| Crystal | Case | Method | Remark | Energy barrier to polarisation reversal, ΔEb [meV per formula unit] |
|---|---|---|---|---|
| wurtzite-structure AlN with 16.7% of its cation sites occupied by Sc | (0001) film under -3% biaxial strain, one quasirandom Al40Sc8N48 supercell, lowest of the unconstrained polarization-reversal paths found, 48 f.u. reversed | DFT-LDA | not checked against measurements | 90.2 |